- tetragonal Cs$_5$HBr$_4$ in I4/mmm, (110) face, thickness t = 10.7 Å: r²SCAN ionization potential 3.8 eV
- rhombohedral ordered Mg$_{0.25}$Hg$_{0.75}$Te in R3m, (11-20) face, thickness t = 4.6 Å: PBEsol ionization potential 5.2 eV
- orthorhombic Mg$_2$HgS$_3$ in Fdd2, (010) face, thickness t = 18.2 Å: PBEsol ionization potential 6.3 eV
- rhombohedral MgPbS$_2$ in R-3m, (11-20) face, thickness t = 3.9 Å: HSE06 ionization potential 5.9 eV
- NaLiSeO4 in I-4, (100) surface, 5.3 Å film: HSE06 ionization potential 7.8 eV
- Cd2P3I in C2/c, (010) surface, 9.3 Å film: HSE06 ionization potential 4.8 eV
- hexagonal manganese selenide in P6$_3$mc, (10-10) face, thickness t = 10.8 Å: HSE06 (remark: not the ground state) ionization potential 5.4 eV
- AcFBrI, freestanding sheet: HSE06 (remark: doubtful) ionization potential 7.4 eV